Within BLYP, a neutral Ba vacancy in BaHg2 in Imma (24-atom cell) is found to have a DOS near EF (about ±0.4 eV) of 0.683 states/eV per atom. Within r2SCAN, a neutral Si_Ti center (site 1 of 2) in Ti2VSi3 in No. 38 (36-atom cell) is found to have a DOS near EF (about ±0.4 eV) of 0.546 states/eV per atom. Within LDA, a Ga_Pb center (site 2 of 3) in Pb3Sn2HgTe6 in No. 6 (1 in 6) is found to have a DOS near EF (about ±0.4 eV) of 0.332 states/eV per atom. ErIr2Si2 in No. 139 was studied in HSE12s (remark: doubtful), where its DOS near EF (about ±0.4 eV) equals 0.232 states/eV per atom. Ta substituting for Zr (8-fold site) in Mn5Si3-type Zr5Si3 in P63/mcm (1 in 20) was studied in HSE12, where its DOS near EF (about ±0.4 eV) equals 0.336 states/eV per atom. Within r2SCAN, Br substituting for Te in kotulskite (PdTe) in P63/mmc (1 in 16) is found to have a DOS near EF (about ±0.4 eV) of 0.517 states/eV per atom. Within PBEsol, a neutral V_Ta center (site 3 of 3) in ZrTa5C6 in No. 10 (24-atom cell) is found to have a DOS near EF (about ±0.4 eV) of 0.265 states/eV per atom. Within r2SCAN+SOC, Ti4Ga2CN in P-3m1 is found to have a DOS near EF (about ±0.4 eV) of 0.385 states/eV per atom. Within HISS, a Ni_Cu center in BaCu2Si in No. 166 (1 in 16) is found to have a DOS near EF (about ±0.4 eV) of 0.292 states/eV per atom. A neutral V_Al center (site 1 of 4) in aluminium in No. 157 (54-atom cell) was studied in HSEsol, where its DOS near EF (about ±0.4 eV) equals 0.391 states/eV per atom. Within LDA, a neutral V_Pt center (site 3 of 5) in TiPt12In3 in No. 123 (32-atom cell) is found to have a DOS near EF (about ±0.4 eV) of 0.606 states/eV per atom. Within r2SCAN, a neutral Y-on-In antisite in B2 YIn in Pm-3m (32-atom cell) is found to have a DOS near EF (about ±0.4 eV) of 0.707 states/eV per atom. Within SG4, Y substituting for Hf (12-fold site) in Hf5Te4 in I4/m (10% Y) is found to have a DOS near EF (about ±0.4 eV) of 0.624 states/eV per atom. Within HSE06, a neutral V_N center (site 3 of 4) in HfTi5N6 in No. 123 (48-atom cell) is found to have a DOS near EF (about ±0.4 eV) of 0.337 states/eV per atom. Within PBEsol, a neutral V_Ba center (3-fold site) in Ba5As2 in No. 2 (28-atom cell) is found to have a DOS near EF (about ±0.4 eV) of 0.954 states/eV per atom. A W_Hf center in HfTa2NbC4 in No. 160 (1 in 4) was studied in r2SCAN+rVV10, where its DOS near EF (about ±0.4 eV) equals 0.300 states/eV per atom. Within PBEsol, a Pt_Pd center in VPd2Ag in No. 123 (1 in 16) is found to have a DOS near EF (about ±0.4 eV) of 0.850 states/eV per atom. A neutral Al_Cr center in CrFe2Al in No. 123 (32-atom cell) was studied in r2SCAN+rVV10 (remark: doubtful: the cells may be in different spin or electronic states, so their differences needn't come from the stated change), where its DOS near EF (about ±0.4 eV) equals 0.624 states/eV per atom, its spin polarisation near the Fermi level equals 56.06 %, its cell spin magnetic moment equals 5.984 μB and its largest atomic spin magnetic moment equals 0.904 μB. Within PBEsol, a neutral V_P center in Ca2Rh3P in No. 166 (24-atom cell) is found to have a DOS near EF (about ±0.4 eV) of 0.527 states/eV per atom. ordered Hf0.75Ti0.25Se2 in No. 10 was studied in r2SCAN+D3(BJ), where its DOS near EF (about ±0.4 eV) equals 0.104 states/eV per atom. A Mo_W center in TaWV2C4 in No. 10 (1 in 4) was studied in r2SCAN, where its DOS near EF (about ±0.4 eV) equals 0.469 states/eV per atom. Within HSE06, a neutral C vacancy (next to 5 Nb and 1 Ta) in TiNb4TaC6 in P1 (36-atom cell) is found to have a DOS near EF (about ±0.4 eV) of 0.273 states/eV per atom. Within PBEsol, W substituting for Zr (site 2 of 3) in Hf5Zr3C8 in P3m1 (1 in 9) is found to have a DOS near EF (about ±0.4 eV) of 0.251 states/eV per atom. A Ta_Nb center in L12 NbRu3 (1 in 8) was studied in AM05, where its DOS near EF (about ±0.4 eV) equals 1.121 states/eV per atom.